crystal	space group	case	functional	result
tetragonal RuSe	P4/nmm, tetragonal	-	r2SCAN+rVV10	DOS at EF 0.39 per eV per atom
AgCuF3	C2/m	-	r2SCAN+U	volume 12.8 Å3/atom
cubic Bi2AgS4	Fd-3m, cubic	-	r2SCAN+rVV10	calculated energy band gap 0.00 eV
tetragonal AlGaCuO4	P4_122, tetragonal	-	DFT (r2SCAN)	Ga–O nearest-neighbor distance 1.84 angstrom; Al–O nearest-neighbor distance 1.85 angstrom; Cu–O nearest-neighbor distance 1.96 angstrom
tetragonal RhMgLiF6	P4_2nm, tetragonal	-	DFT (r2SCAN)	conduction-band effective mass parallel to the ab plane 2.0 m_e
tetragonal AuNaCs	I4/mmm, tetragonal	-	DFT (r2SCAN)	T_vis of a 10 nm film 81 %; width of the hyperbolic frequency range 0.14 eV; mean interband ε″ (800–2500 nm) 18
tetragonal Cu2Gd2O2TeS	P4mm, tetragonal	-	hybrid DFT (HSE06)	calculated direct band gap 1.92 eV; calculated Eg^SOC 1.77 eV
tetragonal Al5RhSc	P4/mmm, tetragonal	-	DFT (r2SCAN)	main component Vzz of the EFG tensor at Sc -0.84 ×10²¹ V/m²; ηQ(Sc) 0.00; absolute value of eQV_zz/h at the scandium nucleus 4.45 MHz; highest-frequency Sc NQR line 0.954 MHz; main component Vzz of the EFG tensor at Rh 0.62 ×10²¹ V/m²; ηQ(Rh) 0.00
trigonal SnAl2SrSi	P3m1, trigonal	119Sn Mössbauer effect	DFT (r2SCAN)	Sn Mössbauer shift δ (w.r.t. CaSnO3 or SnO2) 1.86 mm/s; tin quadrupole splitting Δ -0.14 mm/s; main component Vzz of the EFG tensor at Sn 1.71 ×10²¹ V/m²; ηQ(Sn) 0.00
tetragonal Pt3PdNi4	P4mm, tetragonal	-	DFT (r2SCAN)	average atomic basin volume of nickel from Bader analysis 10.2 Å3; average atomic basin volume of palladium from Bader analysis 14.5 Å3; average atomic basin volume of platinum from Bader analysis 16.3 Å3
Ba3CaLa2Cu6O13	Cm	-	r2SCAN+U	net magnetization 0.00 Bohr magnetons per atom
W3CoB4	Pmm2	-	DFT (r2SCAN)	bulk modulus B0 342 GPa
hexagonal Co6ErGe6	P6/mmm, hexagonal	-	DFT (r2SCAN)	interband contribution to ε2 at 3 eV 14; interband contribution to ε2 at 5 eV 14
trigonal Mn3Rb6Br14	P3, trigonal	-	hybrid DFT (HSE06)	magnitude of the largest Mn magnetic moment within atomic spheres 4.41 Bohr magnetons
monoclinic Al4W3Ge2	C2, monoclinic	-	DFT (r2SCAN)	reflection dip wavelength λ_dip 480 nm; reflectance R(λ_dip) 41 %
monoclinic AgS2Cl	C2/m, monoclinic	-	r2SCAN+rVV10	mh* at 19° from [101] 0.20 m_e; hole effective mass along [010] 0.46 m_e; mh* at 15° from [10−1] 2.9 m_e
CdFe2F6	P42/mnm	-	hybrid DFT (HSE06)	calculated energy band gap 2.56 eV
hexagonal NH6FeP2O6	P6_3mc, hexagonal	-	r2SCAN+U+rVV10	ΔEf -1.39 eV per atom
rhombohedral Mo6HgS8	R-3, rhombohedral	-	DFT (r2SCAN)	color coordinate L* 72; CIELAB red-green coordinate a* 2; b* coordinate in CIELAB colour space -1; colour coordinate C* (CIELAB) 3
Bi2TiO5	Cmc21	-	r2SCAN shifted to the HSE06 gap	long-wavelength index of refraction 2.21; high-frequency dielectric constant 4.89; 589 nm refractive index 2.29; zero-frequency electronic birefringence Δn(0) 0.023; optical anisotropy Δn (589 nm) 0.031; Abbe's number 23
CsAgPaTe4	P21/m	-	r2SCAN+rVV10	Drude plasma frequency 1.88 eV; rms electron group velocity at EF 5.00 ×10⁵ m/s; bulk resistivity × electron mean free path 72.8 ×10⁻¹⁶ Ω m²; minimum plasma frequency 0.04 eV; ħω_p (max) 3.25 eV; figure of merit ρλ along the optimal transport axis 24.4 ×10⁻¹⁶ Ω m²
tetragonal IrRh6Mn	P4/mmm, tetragonal	-	DFT (r2SCAN)	Drude plasma frequency 5.11 eV; rms electron group velocity at EF 3.83 ×10⁵ m/s; bulk resistivity × electron mean free path 8.04 ×10⁻¹⁶ Ω m²; minimum plasma frequency 4.98 eV; ħω_p (max) 5.17 eV; figure of merit ρλ along the optimal transport axis 7.66 ×10⁻¹⁶ Ω m²
orthorhombic Ag5Ba6	Immm, orthorhombic	-	DFT (r2SCAN)	stiffness matrix element C44 7.5 GPa; stiffness matrix element C55 12.9 GPa; stiffness matrix element C66 8.5 GPa
orthorhombic Zn5PtLa6	Cmmm, orthorhombic	-	DFT (r2SCAN)	ΔEf -0.47 eV per atom
Ca3Ga4	Immm	-	DFT (r2SCAN)	width of the hyperbolic frequency range 0.00 eV; mean interband ε″ (800–2500 nm) 19
hexagonal In2Pd4YSr	P-6m2, hexagonal	-	DFT (r2SCAN)	DOS at EF 0.52 per eV per atom
orthorhombic Al2AuSc	Cmcm, orthorhombic	-	DFT (r2SCAN)	density of states at the Fermi level with spin-orbit coupling 0.32 per eV per atom
orthorhombic Fe2WB4	Immm, orthorhombic	-	DFT (r2SCAN)	ΔEf -0.25 eV per atom
Ru4AuAl5	P4/mmm	-	DFT (r2SCAN)	average atomic basin volume of ruthenium from Bader analysis 22.2 Å3; average atomic basin volume of gold from Bader analysis 22.8 Å3; average atomic basin volume of aluminum from Bader analysis 5.2 Å3
trigonal SnAg2K3Cl9	P-3m1, trigonal	-	r2SCAN+rVV10	real relative permittivity (n² − k²) at 633 nm 3.4; imaginary part of the dielectric constant at a wavelength of 633 nm 1.4
trigonal Ir2AlO6	P321, trigonal	-	DFT (r2SCAN)	volume 9.9 Å3/atom
trigonal Ti2Pb2K2O7	P-3, trigonal	-	DFT (r2SCAN)	conduction-band effective mass parallel to the ab plane 0.68 m_e; me* along c 0.85 m_e